Computed values

We ran r2SCAN + T-matrix on Mo on C's site in 3C-SiC [F-43m] (charge +2, Mo relaxed off the site) (remark: not checked against measurements; the defect's scattering is probably a little low; a charged defect's resonance can depend on the cell's size) and found that its lowest phonon scattering resonance frequency (sharp or broad) from phase-shift analysis is 3.8 THz.